Crystal; Symmetry; Case; Method; Remark; Result
Au2Bi2SnSb; Pmm2, #25; -; PBEsol; -; calculated band gap 0.0 eV
MgI2O6; P21, #4; shear strain of +6.75% between the [010] and [001] directions; PBE; doubtful: the k-points may have missed a band edge, or a crossing of bands; mean electron mass 2.23 electron masses
Cu2InGaO4; P-3m1, #164; +1.2% biaxial strain parallel to (0001); MACE-MPA-0 (machine-learned potential); without LO-TO splitting; top optical phonon 655 cm⁻¹
GaAlNAs; Pmm2, #25; [100] axis strained uniaxially by +1.5%; r2SCAN; -; "lattice constant a 3.592 Å; lattice constant b 3.616 Å; lattice constant c 4.967 Å; density 4.779 g/cm³; mean distance to the nearest neighbour 2.105 Å; shortest distance from As to its first shell of neighbours 2.351 Å"
CuGaOS; P3m1; -; PBEsol; -; energy of formation -0.7 eV per atom
Pt2PdCoSi4; Pm; -; PBEsol; -; volume 14 Å³ per atom
PtNiGeSi; P21/m, #11; -; PBE; -; "shortest distance from Ge to its first shell of neighbours 2.383 Å; longest distance from Ge to its first shell of neighbours 2.642 Å"
Bi6Te5Se; P3m1; -; PET-OMAD-S+D3(BJ) (machine-learned potential); -; elastic constant C44 39.00 GPa
fluorite MgF2; Fm-3m, #225; -; PBEsol; -; hole mass (harmonic mean over directions) 1.956 m_e
Al2PAs; R3m; -2.4% biaxial strain in the (0001) plane; r²SCAN+D3(BJ); -; calculated smallest direct gap 2.490 eV
ZnIr; Pm-3m, #221; -; PBEsol; -; bulk modulus 238 GPa
HfSSe; C2/m, #12; shear strain of +3.6% between the [010] and [100] directions; PET-OMat-S+D3(BJ) (machine-learned potential); without LO-TO splitting; top optical phonon 309 cm⁻¹